ordered PbZr0.5Ti0.5O3 (space group P4/mmm) by SevenNet-0+D3(BJ) (machine-learned potential) -> min. optical phonon freq. at Γ (imag. as negative) -212.0 cm⁻¹
NaCl-type CaTe, +1% [001] uniaxial strain by DFT (PBEsol) -> min. optical phonon freq. at Γ (imag. as negative) 149.9 cm⁻¹
Si11Sn (space group P-4m2) by GFN1-xTB (tight binding) -> volume per atom 22.7 Å3/atom
Al3B2P3Sb2 (space group R3m), under 4 GPa by revPBE -> DOS within ~0.2 eV of EF 0.112 states/eV per atom